DFT results

r2SCAN molecular dynamics gives a recoiling N atom in AlN (P63mc) (wurtzite structure, bonded to 4 Al, 192-atom cell at 0 K, kicked along [-0.79 -0.21 1 -0.34], 40° from pointing at a bonded neighbour, on a line that passes 1.2 Å from the Al atom 1.5 Å ahead, one trajectory after a recoil of 29.7 eV) a recoil atom kinetic energy after 26.51 fs of 1.46 eV, a recoil atom kinetic energy after 38.72 fs of 0.92 eV, a recoil atom kinetic energy after 58.17 fs of 0.47 eV, a recoil atom kinetic energy after 86.35 fs of 1.81 eV, a recoil atom kinetic energy after 131.71 fs of 0.15 eV and a recoil atom kinetic energy after 196.92 fs of 0.29 eV.
r2SCAN molecular dynamics gives a lattice N atom given an initial recoil energy in silicon nitride (single run in a 182-atom β-Si3N4 supercell at 0 K, 17.2 eV primary knock-on atom on a threefold axis with 3 Si nearest neighbours, launched roughly 3° from directly away from one of them, 58° from head-on with a bonded atom, 92° from [0001], on a line missing the N atom 2.5 Å ahead by 1.2 Å) a recoil atom kinetic energy after 2.98 fs of 14.60 eV, a recoil atom kinetic energy after 3.78 fs of 13.51 eV, a recoil atom kinetic energy after 5.46 fs of 11.33 eV, a recoil atom kinetic energy after 8.29 fs of 8.69 eV, a recoil atom kinetic energy after 11.5 fs of 6.84 eV and a recoil atom kinetic energy after 17.7 fs of 4.44 eV.
r2SCAN molecular dynamics gives a lattice O atom given an initial recoil energy in aluminum oxide (corundum phase, site bonded to 4 aluminum atoms, 190-atom box at 0 K, one simulation with 46.9 eV transferred to the atom, knock-on in the [0.96 -1 0.04 0.74] direction, 29° from head-on with a bonded neighbor, initial line of flight missing the oxygen atom 2.6 Å ahead by 0.8 Å) a recoil atom kinetic energy after 2.84 fs of 39.48 eV, a recoil atom kinetic energy after 3.81 fs of 32.56 eV, a recoil atom kinetic energy after 5.93 fs of 22.47 eV, a recoil atom kinetic energy after 8.52 fs of 20.93 eV, a recoil atom kinetic energy after 12.81 fs of 10.80 eV and a recoil atom kinetic energy after 19.08 fs of 1.02 eV.
r2SCAN molecular dynamics predicts that a lattice Si atom given an initial recoil energy in silicon carbide (No. 186) (polytype 4H, site: one of the inequivalent positions, coordination: 4 C, cell: 192 atoms at 0 K, recoil direction: [0.83 -1 0.17 -0.06], angle to bonded-neighbor direction: 51°, impact parameter: 0.6 Å to C lying 3.6 Å ahead, recoil energy: 51.4 eV, one run) has a recoil atom kinetic energy after 415.77 fs of 0.04 eV.
r2SCAN molecular dynamics predicts that a recoiling O atom in HfO2 (monoclinic baddeleyite structure, axes a < b < c, β = 99°, bonded to 3 Hf, 192-atom cell at 0 K, kicked about 3° off the line of one of its bonds, towards that neighbour, 3° from pointing at a bonded neighbour, 68° from the c axis, on a line that passes 0.1 Å from the Hf atom 2.0 Å ahead, one trajectory after a recoil of 35.7 eV) (remark: the pseudopotentials are a few % off in the closest collision) has a recoil atom kinetic energy after 311.65 fs of 0.25 eV, a recoil atom kinetic energy after 469.15 fs of 0.04 eV and a recoil atom kinetic energy after 701.64 fs of 0.10 eV.
r2SCAN molecular dynamics predicts that a recoiling Si atom in Si (Fd-3m) (bonded to 4 Si, 144-atom cell at 0 K, kicked along [0.72 1 0.27], 24° from pointing at a bonded neighbour, on a line that passes 1.0 Å from the Si atom 2.1 Å ahead, one trajectory after a recoil of 20.6 eV) has a recoil atom kinetic energy after 37.39 fs of 3.36 eV, a recoil atom kinetic energy after 54.74 fs of 0.67 eV and a recoil atom kinetic energy after 85.55 fs of 0.12 eV.
r2SCAN molecular dynamics predicts that a lattice Ge atom given an initial recoil energy in ordered Si0.5Ge0.5 (No. 216) (single 17.2 eV recoil event, 4 Si nearest neighbours, 144-atom supercell at 0 K, initial velocity ~3° from [100] and 52° from the vector to one of those neighbours, aimed to miss the Si atom 4.2 Å ahead by 1.8 Å) has a recoil atom kinetic energy after 58.97 fs of 5.65 eV, a recoil atom kinetic energy after 91.11 fs of 0.21 eV, a recoil atom kinetic energy after 135.39 fs of 0.09 eV, a recoil atom kinetic energy after 199.98 fs of 0.63 eV, a recoil atom kinetic energy after 297.82 fs of 0.22 eV and a recoil atom kinetic energy after 446.87 fs of 0.14 eV.
r2SCAN molecular dynamics gives a lattice Mg atom given an initial recoil energy in magnesia (No. 225) (struck atom bonded to 6 O, 97.2 eV transferred, single event, 184 atoms per cell, 0 K, initial momentum along [-0.1 0.11 -1], 8° off the direction to a bonded atom, O lying 2.1 Å downrange at a lateral offset of 0.3 Å) a recoil atom kinetic energy after 34.62 fs of 2.08 eV, a recoil atom kinetic energy after 51.58 fs of 1.92 eV, a recoil atom kinetic energy after 77.66 fs of 2.60 eV, a recoil atom kinetic energy after 114.4 fs of 0.39 eV, a recoil atom kinetic energy after 170.72 fs of 0.07 eV and a recoil atom kinetic energy after 258.21 fs of 0.05 eV.
r2SCAN molecular dynamics gives a lattice O atom given an initial recoil energy in silicon dioxide (α-quartz form, 0 K, 180-atom system, one knock-on event transferring 22.6 eV in the [-0.02 0.02 0.01 -1] direction to an atom with 2 bonded Si neighbours, aimed 43° away from one, initial line of flight missing the Si site 1.2 Å ahead by 1.1 Å) a recoil atom kinetic energy after 27.8 fs of 4.15 eV, a recoil atom kinetic energy after 41.33 fs of 1.43 eV, a recoil atom kinetic energy after 64.57 fs of 0.47 eV, a recoil atom kinetic energy after 93.65 fs of 0.57 eV, a recoil atom kinetic energy after 141.48 fs of 0.20 eV and a recoil atom kinetic energy after 208.79 fs of 0.16 eV.